TASK on r2SCAN geometries gives phosphorus-doped 4H-SiC (P6_3mc) with [P_C] = 3.8×10²⁰ cm⁻³ (0.781% of that sublattice) (periodically repeated neutral dopants, k site coordinated by 4 Si, r2SCAN lattice constants of the pristine host, site symmetry 3m, no SOC) (remark: not checked against measurements; another form is close in energy, and other methods may prefer it) an electron Fermi energy (EF − Ec) from the unperturbed host band structure at the same carrier concentration of 0.245 eV and a density of states at EF with the host bands unperturbed and EF shifted to give the same electron concentration of 3e+21 per eV per cm³.
HSE06 on r2SCAN geometries gives 3C-SiC (F-43m) with As on 3.7% of the C sites (1.8×10²¹ cm⁻³) (periodic array of neutral dopants, at the undoped r2SCAN lattice, no spin-orbit coupling) (remark: not checked against measurements) an electron Fermi energy (EF − Ec) from the unperturbed host band structure at the same carrier concentration of 0.728 eV and a density of states at EF with the host bands unperturbed and EF shifted to give the same electron concentration of 4.2e+21 per eV per cm³.
r2SCAN predicts that diamond-structure Si (Fd-3m) in which As replaces 0.463% of the atoms (N_As = 2.3×10²⁰ cm⁻³) (neutral dopants on a regular lattice, r2SCAN cell of the dopant-free crystal, SOC off) (remark: not checked against measurements) has an electron Fermi energy (EF − Ec) from the unperturbed host band structure at the same carrier concentration of 0.120 eV and a density of states at EF with the host bands unperturbed and EF shifted to give the same electron concentration of 3.1e+21 per eV per cm³.
LAK on r2SCAN geometries gives β-Ga₂O₃ (space group C2/m) doped with 3.2×10²¹ cm⁻³ Hf (8.33% substitution on the Ga sublattice) (periodic neutral impurity centers, 6 O in the first coordination shell, pristine r2SCAN lattice vectors, non-SOC calculation) (remark: not checked against measurements) a Fermi level position above the CBM of 1.743 eV.
HSE06 on r2SCAN geometries predicts that As-doped Si₃Ge (P-4m2, 3.12% of Ge sites substituted, 3.8×10²⁰ cm⁻³) (ordered-alloy model without spin-orbit coupling, periodic arrangement of neutral dopant atoms, undoped bulk r2SCAN cell dimensions) (remark: not checked against measurements; the sampled k-points may miss some valleys) has a Fermi energy measured from the bottom of the conduction band in the dopant-free host with as many added electrons and a uniform neutralizing background of 0.301 eV.
TASK on r2SCAN geometries gives zinc-blende SiC (3C, F-43m) containing 4.5×10²⁰ As atoms/cm³ in place of 0.926% of the Si atoms (neutral dopants on a regular lattice, r2SCAN cell of the dopant-free crystal, SOC off) (remark: not checked against measurements) an electron Fermi energy (EF − Ec) from the unperturbed host band structure at the same carrier concentration of 0.324 eV and a density of states at EF with the host bands unperturbed and EF shifted to give the same electron concentration of 2.2e+21 per eV per cm³.